## AlB2-type yttrium diboride in P6/mmm, Hf-for-Y substitution ($\mathrm{Hf_{Y}}$), 1-in-8 replacement
PET-MAD-S 1.6 (machine-learned potential) results
substitution energy: -1.06 eV

## Co$_6$MoTa in P4/mmm, Ti-for-Ta substitution ($\mathrm{Ti_{Ta}}$), 1-in-4 replacement
PBEsol results
substitution energy: -0.32 eV

## ordered Sn$_{0.5}$Si$_{0.5}$O$_2$ in C222$_1$, P-for-O substitution ($\mathrm{P_{O}}$) (site 1 of 2), 1-in-16 replacement
SevenNet-l3i5+D3(BJ) (machine-learned potential) results
substitution energy: 4.41 eV

## Mg4S3Te in P3m1, Sb substituting for Te, 1 in 4
PBEsol results
substitution energy: 1.80 eV

## lanthanum oxyselenide in P$\bar{3}$m1, Ti-for-La substitution ($\mathrm{Ti_{La}}$), 1-in-12 replacement
PET-OMat-S (machine-learned potential) results
substitution energy: 3.19 eV

## MgS$_2$SeZn$_2$ in P3m1, I-for-Se substitution ($\mathrm{I_{Se}}$), biaxially strained by +1.5% in the ordered crystal's own (0001) plane, 1 out of 4
RPBE results
substitution energy: 1.92 eV

## PtTe in R$\bar{3}$m, Bi-for-Pt substitution ($\mathrm{Bi_{Pt}}$), 1-in-14 replacement
PBE results
remark: doubtful: it includes the strain energy of another functional's geometry
substitution energy: 1.20 eV

## NbReSi in P31m, Ge-for-Si substitution ($\mathrm{Ge_{Si}}$) (6-fold site), 1-in-9 replacement
PET-MAD-S 1.6 (machine-learned potential) results
substitution energy: 0.91 eV

## orthorhombic osmium diboride in Pmmn, Fe-for-Os substitution ($\mathrm{Fe_{Os}}$), 1-in-8 replacement
PET-OMat-S (machine-learned potential) results
substitution energy: -0.17 eV

## Tl3AsO4 in P63, Si substituting for As, 1 in 4
PBE results
remark: doubtful
substitution energy: -2.85 eV

## Ga2InN3 in P3m1, Mg substituting for In, 1 in 4
r²SCAN results
remark: doubtful: it includes the strain energy of another functional's geometry
substitution energy: -0.56 eV

## tantalum diselenide, As-for-Se substitution ($\mathrm{As_{Se}}$) in a sheet, 1-in-24 replacement
PBE results
substitution energy: 1.64 eV

## hexagonal Mg3BN3, substitutional zinc on the boron site, 1 in every 8 substituted
AM05 results
remark: doubtful: it includes the strain energy of another functional's geometry
substitution energy: 3.58 eV

## beta-NaFeO2-type LGSe, I-for-Se substitution ($\mathrm{I_{Se}}$) (site 1 of 2), 1-in-16 replacement
LDA results
remark: doubtful: it includes the strain energy of another functional's geometry
substitution energy: 1.23 eV

## K$_2$NbO$_6$Ta in P4/mmm, Mo-for-Ta substitution ($\mathrm{Mo_{Ta}}$), 1-in-4 replacement
PW91 results
remark: doubtful: it includes the strain energy of another functional's geometry
substitution energy: 3.53 eV

## willemite-II silicon nitride in I$\bar{4}$3d, O-for-N substitution ($\mathrm{O_{N}}$), 1-in-16 replacement
r2SCAN+rVV10 results
remark: doubtful: it includes the strain energy of another functional's geometry
substitution energy: 1.26 eV